First-principles data

clean (1̄11) face of HfO₂ in the monoclinic phase, surface Hf atom (bonded to 6 O, and to F of the adsorbate; 1.2 Å below the adsorbate-free surface's top heavy atom; one of 3 alike) beside reacted MoF6 (split into F5Mo (on Hf and O) and F (on Hf)), coverage 0.76 × 10¹⁴ cm⁻²; r2SCAN ΔSCF on r2SCAN+rVV10 geometries (remark: its lab check passed, but had no case like this; other products may be lower; less sure for a transition metal in a compound); Hf 4f7/2 core-level shift with respect to the substrate line 0.06 eV; Hf 4f7/2 CLS in the initial-state approximation, relative to the substrate peak -0.07 eV; final-state relaxation term in BE(Hf 4f7/2) − BE(substrate Hf 4f7/2) 0.13 eV